Computed values

Task: estimate the an optimally tuned hybrid (PBE-based) result for SrBi2Nb2O9 (space group Cmc2_1).
Answer: tuned short-range Fock exchange fraction α 23.3 % and Wannier spread Ω of the orbital used for tuning 1.30 Å²